OH-terminated α-cristobalite SiO2(101) with 4.9 single Si-OH groups per nm², band of the symmetric C-H stretch of CH3 bonded to Si (2 modes per cell) at the reacting site after the step O-H* + SiMe3Cl → O-SiMe2Cl* + CH4, cell covering 1.6 square nanometres / PBEsol (remark: not checked against measurements; the product may have lower forms; rough, from few k-points) / in-plane infrared intensity I_x + I_y per cell 11 km/mol